Simulation summary

According to WC, a Sb substitutional on Si in iron silicide Fe2Si (P-3m1, No. 164) (25% Sb substitution) has a density of states within about 0.4 eV of the Fermi level of 0.766 states/eV per atom, a spin polarisation near the Fermi level of 18.18 %, a net spin moment of the cell of 9.14 μB and a largest spin moment on one atom of 2.503 μB. At the r2SCAN+rVV10 level, the (100) surface of FePt2Ni (I-4m2) (7.4 Å film) shows a surface energy of 2.58 J/m2. According to HSE12s, the (010) surface of intermetallic ScHfAu4 (C2/m, No. 12) (d_slab = 7.0 Å) has a calculated band gap of 0.00 eV. At the HSE06 level, a neutral Mg-site vacancy (next to 10 Mg, 1 Si and 1 Zn) in magnesium zinc silicide Mg14ZnSi (P-6m2, No. 187) (32 atoms per supercell, pure elements as reference) (remark: doubtful: it includes the strain energy of another functional's geometry) shows a defect formation energy of 0.64 eV.